We ran r2SCAN+rVV10 on the reaction MoCl5 → MoCl4* + Cl* at a full inhibitor layer of methanethiol (bound by MeSH → CH3S* + ½ H2; 7.8 per nm²) on bare Mo(110) slab (1.54 nm² cell) (remark: an unconfirmed saddle) and found that its min of the two reacting Mo-Cl distances at the TS is 2.78 Å and its longer active Mo-Cl distance in the transition state is 3.00 Å.
We ran r2SCAN+rVV10 on the reaction MoO2Cl2 → MoO2Cl* + Cl* at a full inhibitor layer of acetylacetone (enol) (bound by Hacac → C5H7O2* + ½ H2; 3.4 per nm²), less one molecule per cell, on bare TiN(100) (1.78 nm² cell) (remark: its electronic state is in doubt) and found that its Mo–Cl distance between the reacting atoms in the transition state is 3.20 Å, its Mo–Ti distance between the reacting atoms in the transition state is 2.57 Å and its Cl–Ti distance between the reacting atoms in the transition state is 2.87 Å.